Calculated properties

Q: What does DFT (PBEsol) give for CrFe₅Pd₄ (Cmmm) (remark: doubtful)?
A: The average distance d_avg from Fe to the 8 nearest atoms is 2.502 Å.

Task: estimate the DFT (PBEsol) result for MnFe5Al3 (Fmm2) (remark: doubtful).
Answer: average distance d_avg from Fe to the 8 nearest atoms 2.434 Å